Computed values

RPBE on r²SCAN geometries run on RuSi (Pm-3m), Nb diffusion by exchange with a vacancy, on the Si sublattice, in a pair with one Si vacancy (remark: the same calculation in r2SCAN missed its lab check; may not be converged with the cell's size) finished: activation energy of diffusion at a fixed vacancy concentration = 3.39 eV
optB86b-vdW on r²SCAN geometries run on TaN (P-6m2), La diffusion by exchange with a vacancy, on the Ta sublattice, in a pair with one Ta vacancy (remark: the same calculation in r2SCAN missed its lab check; may not be converged with the cell's size; a structure wasn't relaxed in its final electronic state) finished: activation energy of diffusion at a fixed vacancy concentration = 2.36 eV
r2SCAN run on Ti3SiC2 (P63/mmc), Sn diffusion by exchange with a vacancy, on the Si sublattice, in a pair with one Si vacancy (remark: this method missed its lab check) finished: activation energy of diffusion at a fixed vacancy concentration = 0.80 eV
RPBE on r²SCAN geometries run on TiSi (Pnma), Rh migration by the vacancy mechanism, on Ti's site, paired with a vacancy of Ti, axes b < c < a (remark: the same calculation in r2SCAN missed its lab check) finished: activation energy of diffusion at a fixed vacancy concentration = 2.62 eV
RPBE on r²SCAN geometries run on Mo3Si (Pm-3n), Cr diffusion by exchange with a vacancy, on the Mo sublattice, in a pair with one Mo vacancy (remark: the same calculation in r2SCAN missed its lab check) finished: activation energy of diffusion at a fixed vacancy concentration = 2.42 eV
optB86b-vdW on r²SCAN geometries run on NbSi2 (P6222), Cr diffusion by exchange with a vacancy, on the Nb sublattice, in a pair with one Nb vacancy (remark: the same calculation in r2SCAN missed its lab check; an upper bound) finished: activation energy of diffusion at a fixed vacancy concentration = 4.49 eV
optB86b-vdW on r²SCAN geometries run on TiRu (Pm-3m), Ag diffusion by exchange with a vacancy, on the Ti sublattice, in a pair with one Ti vacancy (remark: the same calculation in r2SCAN missed its lab check; may not be converged with the cell's size; an upper bound) finished: activation energy of diffusion at a fixed vacancy concentration = 2.98 eV
RPBE on r²SCAN geometries run on V2N (P-31m), Mg diffusion by exchange with a vacancy, substituting for V, as a complex with a vacant V site (remark: the same calculation in r2SCAN missed its lab check) finished: activation energy of diffusion at a fixed vacancy concentration = 2.38 eV
RPBE on r²SCAN geometries run on ZrSi2 (Cmcm), Au diffusion by exchange with a vacancy, substitutional on the Si site, bound to V_Si, lattice parameters c < a < b (remark: the same calculation in r2SCAN missed its lab check) finished: activation energy of diffusion at a fixed vacancy concentration = 1.43 eV
optB86b-vdW on r²SCAN geometries run on IrO2 (P42/mnm), Si diffusion by exchange with a vacancy, on the Ir sublattice, in a pair with one Ir vacancy (remark: the same calculation in r2SCAN missed its lab check) finished: activation energy of diffusion at a fixed vacancy concentration = 4.00 eV
RPBE on r²SCAN geometries run on Ru2Al3 (I4/mmm), In migration by the vacancy mechanism, on Ru's site, paired with a vacancy of Ru (remark: the same calculation in r2SCAN missed its lab check; an upper bound) finished: activation energy of diffusion at a fixed vacancy concentration = 2.75 eV
optB86b-vdW on r²SCAN geometries run on IrSi (Pnma), Co diffusion by exchange with a vacancy, Ir-site species + V_Ir pair, cell setting with b < a < c (remark: the same calculation in r2SCAN missed its lab check) finished: activation energy of diffusion at a fixed vacancy concentration = 2.54 eV
PBEsol on r²SCAN geometries run on AlIr (Pm-3m), Os diffusion by exchange with a vacancy, on the Ir sublattice, in a pair with one Ir vacancy (remark: the same calculation in r2SCAN missed its lab check; an upper bound) finished: activation energy of diffusion at a fixed vacancy concentration = 5.72 eV
RPBE on r²SCAN geometries run on MoN (Pnma), Ta diffusion by exchange with a vacancy, replacing molybdenum, paired with a molybdenum vacancy, with b < c < a (remark: the same calculation in r2SCAN missed its lab check; the perfect host can distort, which makes this less sure; a lower path may be missing) finished: activation energy of diffusion at a fixed vacancy concentration = 2.62 eV
r2SCAN run on RhSi (Pnma), Au diffusion by exchange with a vacancy, Si-site species + V_Si pair, cell setting with b < a < c (remark: this method missed its lab check) finished: activation energy of diffusion at a fixed vacancy concentration = 0.25 eV
PBEsol on r²SCAN geometries run on CoSi2 (Fm-3m), Sb migration by the vacancy mechanism, on Si's site, paired with a vacancy of Si (remark: the same calculation in r2SCAN missed its lab check; an upper bound) finished: activation energy of diffusion at a fixed vacancy concentration = 1.31 eV